DFT (r2SCAN) predicts that GdLuY₂RuBr₅ [P1, triclinic] (remark: the magnetic order is undecided) has a largest atomic moment of 7.02 μB, a magnetisation of 0.30 T and a size of the spin polarisation at Fermi level of 31 %.
r2SCAN+rVV10 predicts that Nb₃MnP₄ [P6̄m2, hexagonal] has a formation energy of -0.93 eV per atom.
r2SCAN+rVV10 predicts that TaCo₂As₃ [P6̄, hexagonal] has a formation energy of -0.22 eV per atom.
r2SCAN+rVV10 gives LaAgMgSe3 [Pc] a calculated band gap of 0.00 eV.
DFT (r2SCAN) gives Ta₆GeBi [P4/nmm, tetragonal] a formation energy of -0.09 eV per atom.
r2SCAN+U predicts that Fe₂₁Al₈O₄₀ [P1, triclinic] has a volume of 10.5 Å³ per atom.
r2SCAN+rVV10 gives ordered InTe₀.₅S₂.₅ [P3m1, trigonal] a volume of 23.8 Å³ per atom.
DFT (r2SCAN) predicts that VWNi₂ [Pm, monoclinic] has a formation energy of -0.12 eV per atom.